Simulation summary

formula  system  theory  remark  result
dissociation of adsorbed HCOOH into adsorbed HCOO and H on F-precovered Mo(321) (10.8 F atoms per nm²)  1.11 nm² surface supercell  RPBE//rev-vdW-DF2  -  reverse activation barrier from the separately adsorbed products 1.13 eV; ETS(covered) − ETS(clean), both relative to the gas phase 1.09 eV
elementary step SiH4* → SiH3* + H* on NiSi(111) (Ni/Si termination, Cl precoverage 6.9 nm⁻²)  1.16 nm² surface supercell  rev-vdW-DF2  this method missed its lab check on clean surfaces' barriers; the layer rearranges into a higher form than its reference, and a lower one may exist  reverse activation barrier from the separately adsorbed products 0.53 eV